Within HISS, the Ga2AlB2P5(010) surface (#8) (3.5 Å film) is found to have an E_vac − E_CBM of 3.69 eV. the InGa4NAs4(11-20) surface (#160) (5.9 Å film) was studied in DFT-PBEsol, where its E_vac − E_CBM equals 4.59 eV. The point defect Al(Si) in CaRuPtSi2 (#119) (1 in 10) was studied in DFT-r2SCAN, where its density of states within about 0.4 eV of the Fermi energy equals 0.338 states/eV per atom. The point defect Zn(V) in TaVO5 (#62) (1 in 4) was studied in DFT-r2SCAN, where its substitutional energy equals 10.10 eV. Within HISS, the neutral point defect Si(Ir) in SrIrSi (#129) (24-atom cell) is found to have a density of states within about 0.4 eV of the Fermi energy of 0.371 states/eV per atom. Within DFT-r2SCAN, KAuSe (#63) is found to have a theoretical electronic band gap of 2.23 eV. Within DFT-r2SCAN, CuAgCdGeTe4 (#5) is found to have a ΔE_mix vs. I-42m Cu2CdGeTe4 and I-42m Ag2CdGeTe4 of -0.330 meV/atom. CdSn2O2Br2 (#12) was studied in r²SCAN+rVV10, where its formation energy per atom equals -1.31 eV per atom. the Li5CuO4(100) surface (#12) (8.9 Å film) was studied in DFT-r2SCAN, where its VBM depth below vacuum equals 5.68 eV. Within r²SCAN+rVV10, CsTaAs2O8 (C2/m) is found to have a formation energy per atom of -2.06 eV per atom. The (110) surface of Sc3CoZn2 (P4/mmm) (4.5 Å film) was studied in DFT-PBEsol, where its density of states within about 0.2 eV of the Fermi energy equals 1.031 states/eV per atom. Within DFT-HSE06, the neutral point defect Sc(Ga) in ScTi2Ga4 (#139) (28-atom cell, from the pure elements) (remark: doubtful: it includes the strain energy of another functional's geometry) is found to have a defect formation energy of 1.61 eV. Within DFT-HSE06, the neutral point defect Va(Se) (next to 4 Zn) in MgZn2Se3 (#119) (30-atom cell, from the pure elements) (remark: doubtful: it includes the strain energy of another functional's geometry) is found to have a defect formation energy of 3.89 eV. the ScCu2Si(001) surface (#63) (12.6 Å film) was studied in DFT (LDA), where its density of states within about 0.2 eV of the Fermi energy equals 0.345 states/eV per atom. A (010) film of Au4CuGa (about 11 Å thick ({001} on the underlying tetragonal axes)) was studied in HSEsol, where its density of states within about 0.2 eV of the Fermi energy equals 0.285 states/eV per atom. Within DFT-r2SCAN, the neutral point defect Va(Ta) (next to 10 Ir and 2 Ta) in Ta3Ir5 (#65) (32-atom cell) is found to have an average nearest-neighbor outward relaxation at the defect site of -0.025 Å and a largest displacement of a host atom of 0.226 Å. The point defect Na(Sr) in Sr2VPO7 (#8) (1 in 6) was studied in DFT-r2SCAN, where its substitutional energy equals 5.47 eV. Ga2SiTe (#122) was studied in DFT-r2SCAN (remark: doubtful), where its me* equals 0.17 mₑ. Within r²SCAN+SOC, Ca2ScRh7P3 (#119) is found to have a density of states within about 0.4 eV of the Fermi energy of 0.570 states/eV per atom. A slab cut parallel to the (110) plane of V3W6Cr2 (about 8 Å thick (on the ordered crystal's own axes)) was studied in HISS, where its theoretical electronic band gap equals 0.00 eV. Within TM, MnCr3Al4B4 (Cm) (remark: doubtful: it includes the strain energy of another functional's geometry) is found to have a ΔE_mix vs. Cmmm MnAlB and Cmmm CrAlB of 1.542 meV/atom. Within DFT-HSE06, a slab cut parallel to the (11-20) plane of PtFeO2 (about 8 Å thick (on the ordered crystal's own axes), with Ni for the outermost Fe) (remark: doubtful: the cells may be in different spin or electronic states, so their differences needn't come from the stated change) is found to have a magnetic moment of 0.39 μ_B/atom. Ga3Al2BAs6 (#156) was studied in PBE0, where its theoretical maximum gap around the Fermi energy equals 1.509 eV and its theoretical electronic gap between occupied and empty levels equals 1.509 eV. Within DFT-r2SCAN, Ti2NbCN2 (#107) is found to have a volume of 10.2 Å3/atom. Within DFT-r2SCAN, S substituting for C in alpha-Ta2C (P-3m1) (1 in 9) is found to have a density of states within about 0.4 eV of the Fermi energy of 0.319 states/eV per atom. Within DFT-r2SCAN, the point defect I(Te) (site 1 of 2) in Y4SnPTe2 (#10) (1 in 8) is found to have a substitutional energy of 0.74 eV. Within AM05, C substituting for Ga in Ga2S2Te (I41md) (1 in 16) is found to have a net spin magnetic moment per cell of 1 μB and a highest spin moment of any atom of 0.361 μB. The neutral point defect Va(Ba) in BaCaIr2N2 (#115) (24-atom cell, from the pure elements) was studied in r²SCAN+SOC (remark: doubtful: it includes the strain energy of another functional's geometry), where its defect formation energy equals 4.23 eV. Within vdW-DF-cx, HfRuGe (Cc) is found to have a density of states within about 0.4 eV of the Fermi energy of 0.385 states/eV per atom. Ni2In3Sb (Fmm2) was studied in DFT-PBEsol, where its volume equals 18.1 Å3/atom. Ta substituting for U in UCuSb (P63/mmc) (1 in 12) was studied in DFT (LDA), where its density of states within about 0.4 eV of the Fermi energy equals 1.617 states/eV per atom, its spin polarisation in the vicinity of the Fermi level equals 18.95 %, its net spin magnetic moment per cell equals 17.94 μB and its highest spin moment of any atom equals 1.856 μB. Within DFT-PBEsol, FeAl (#74) is found to have a formation energy per atom of -0.28 eV per atom. Measurements on FeAl (B2, Pm-3m) find a formation enthalpy of -50 kJ/mol.